| Compound | Space group | System | Theory | Remark | Result |
|---|---|---|---|---|---|
| WAs2(20-1) slab | C2/m | - | DFT (r2SCAN) | - | r2SCAN-calculated adsorption energy E_ads for CO -1.132 eV |
| AgAu5Ga(001) slab | P4/mmm | - | DFT (r2SCAN) | - | r2SCAN-calculated adsorption energy E_ads for CO -0.02 eV |
| Rh3Si7 | Im-3m | - | DFT (r2SCAN) | −1.67 eV on another face | r2SCAN-calculated adsorption energy E_ads for CO -1.20 eV |
| Hf8C7(100) slab | Fm-3m | slab: large | DFT (r2SCAN) | - | r2SCAN-calculated adsorption energy E_ads for CO -3.384 eV |
| face-centered cubic Rh(111) slab | - | - | DFT (r2SCAN) | - | r2SCAN-calculated adsorption energy E_ads for CO -2.112 eV |
| WRu2 | Cmcm | (001) surface, slab: large | DFT (r2SCAN) | - | r2SCAN-calculated adsorption energy E_ads for CO -2.053 eV |
| monoclinic NiWO4(010) slab | - | - | DFT (r2SCAN) | - | r2SCAN-calculated adsorption energy E_ads for CO -0.66 eV; r2SCAN-calculated adsorption energy E_ads for H2O -0.99 eV; r²SCAN relative adsorption energy ΔΔE_ads(CO − H2O) 0.33 eV |
| B1 ZrN(100) slab | - | slab: large | DFT (r2SCAN) | - | r2SCAN-calculated adsorption energy E_ads for CO -1.093 eV |
| Hf4Zr2C5(10-1) slab | C2/m | slab: large | DFT (r2SCAN) | - | r2SCAN-calculated adsorption energy E_ads for CO -3.22 eV |
| RhB | P63/mmc | (10-11) surface, slab: large | DFT (r2SCAN) | - | r2SCAN-calculated adsorption energy E_ads for CO -1.459 eV |
| Pt2Sn3(0001) slab | P6_3/mmc | slab: large | DFT (r2SCAN) | - | r2SCAN-calculated adsorption energy E_ads for CO -0.41 eV |